DFT results

crystal; system; theory; remark; areal density of contacts from the film's O to the electrode's Ru [per nm²]; shortest length of contacts from the film's O to the electrode's Ru [Å]; mean length of contacts from the film's O to the electrode's Ru [Å]; areal density of contacts from the film's Zr to the electrode's Ru [per nm²]; shortest length of contacts from the film's Zr to the electrode's Ru [Å]; mean length of contacts from the film's Zr to the electrode's Ru [Å]
MFM capacitor at V = 0 (film: Pca21 Hf0.5Zr0.5O2 (111), both electrodes: Ru (0001)); 4 cation planes thick, ordered alloy, hcp Ru strained to fit the film, abrupt single-domain model, polarization counted from cubic fluorite, at the interface that the polarization points toward; r2SCAN+rVV10; not checked against measurements; 6.6; 2.04; 2.09; 17.7; 2.95; 3.40